{"formula": "Cd3ZnS3Te", "sg": "P3m1", "case": "-2% uniaxial strain along [11-20]", "xc": "r²SCAN", "remark": "doubtful: the gap is so narrow that the bands may be crossed or inverted", "theoretical E_g (direct) [eV]": 0.048}
{"formula": "Pb2SnS2Te", "sg": "P-3m1", "xc": "TPSSh", "theoretical E_g (direct) [eV]": 0.594}
{"formula": "rhombohedral Pb3CdSe2Te2", "sg": "R-3m, #166", "xc": "HSE06", "theoretical E_g (direct) [eV]": 1.213}
{"formula": "monoclinic C6F4Cl2", "sg": "P21/c, #14", "xc": "HSE06+D3(BJ)", "theoretical E_g (direct) [eV]": 5.016}
{"formula": "monoclinic C7H4Br2O", "sg": "P21/m, #11", "case": "(010) biaxial strain, ε_∥ = +3%, ε_⊥ = 0", "xc": "DD-RSH-CAM", "theoretical E_g (direct) [eV]": 4.549}
{"formula": "trigonal bismuth selenide (Bi2Se3)", "sg": "P31c, #159", "case": "(10-10) biaxial strain, ε = +2%", "xc": "HSE06", "theoretical E_g (direct) [eV]": 1.480, "measured": "unstrained Bi2Se3 (tetradymite, R-3m): band gap 0.27 eV (298 K)"}
{"formula": "CuAgCdSnSe2Te2", "sg": "P1", "xc": "vdW-DF-C09", "remark": "doubtful: the gap is so narrow that the bands may be crossed or inverted", "theoretical E_g (direct) [eV]": 0.021}
{"formula": "CdHgZn2Se4", "sg": "Pm", "xc": "GW (G0W0 from PBEsol)", "theoretical E_g (direct) [eV]": 1.017}
{"formula": "orthorhombic PdGeS", "sg": "Pca21, #29", "case": "(010) biaxial strain, ε = -0.75%", "xc": "mBJ", "theoretical E_g (direct) [eV]": 0.827}
{"formula": "quaternary Heusler TiFeCoAl", "xc": "HSE06", "theoretical E_g (direct) [eV]": 1.436}
{"formula": "C3NH5Br", "case": "sheet", "xc": "PBEsol", "theoretical E_g (direct) [eV]": 4.042}
{"formula": "tetragonal CuZnHgBS4", "sg": "I-4, #82", "case": "same cell size and shape as CuZnHgBSe4", "xc": "HSE06", "theoretical E_g (direct) [eV]": 1.369, "orientationally averaged effective hole mass (harmonic average) [mₑ]": 0.548}
{"formula": "tetragonal platinum tetrafluoride (PtF4)", "sg": "I41md, #109", "case": "uniaxially strained by +1.5% along [110], zero transverse strain", "xc": "HSE06", "theoretical E_g (direct) [eV]": 3.368}
{"formula": "Sc2C3N6", "sg": "R-3c", "case": "at 10 GPa", "xc": "M06-HF", "theoretical E_g (direct) [eV]": 10.46}
{"formula": "Ge3Si", "sg": "P21/m", "case": "-2% biaxial strain in the (001) plane", "xc": "r²SCAN", "remark": "doubtful: the gap is so narrow that the bands may be crossed or inverted", "theoretical E_g (direct) [eV]": 0.055}
{"formula": "Ag2CaSiS4", "sg": "Pmn21", "xc": "HSE06", "theoretical E_g (direct) [eV]": 3.268, "median energy of optical excitations [eV]": 7.169}
{"formula": "orthorhombic Li2Ba2BiSb", "sg": "Imma, #74", "case": "(001) biaxial strain, ε = -2%", "xc": "GW (G0W0 from r²SCAN)", "theoretical E_g (direct) [eV]": 0.680}
{"formula": "BaPb2Te3", "sg": "P-3m1", "xc": "r²SCAN", "theoretical E_g (direct) [eV]": 1.609}
{"formula": "monoclinic benzene (C6H6)", "sg": "P21/c, #14", "case": "(001) biaxial strain, ε = +1.5%", "xc": "PBEsol+D3(BJ)", "theoretical E_g (direct) [eV]": 4.376}
{"formula": "monoclinic KLaSiSe2S2", "sg": "P21, #4", "xc": "HSEsol", "theoretical E_g (direct) [eV]": 3.429}
{"formula": "Bi3InS6", "sg": "R3m", "case": "at 0.5 GPa", "xc": "rMS-RPBEl", "theoretical E_g (direct) [eV]": 1.017}
{"formula": "hexagonal delafossite YCuO2", "xc": "DD-RSH-CAM", "theoretical E_g (direct) [eV]": 4.980}
{"formula": "BaMg2Si2O7", "sg": "C2/c", "case": "-2% uniaxial strain along [100]", "xc": "GW (G0W0 from r²SCAN)", "theoretical E_g (direct) [eV]": 7.446}
{"formula": "trigonal Sc2CI2", "sg": "P-3m1, #164", "case": "(0001) biaxial strain, ε = -0.5%", "xc": "M06-SX", "theoretical E_g (direct) [eV]": 2.171}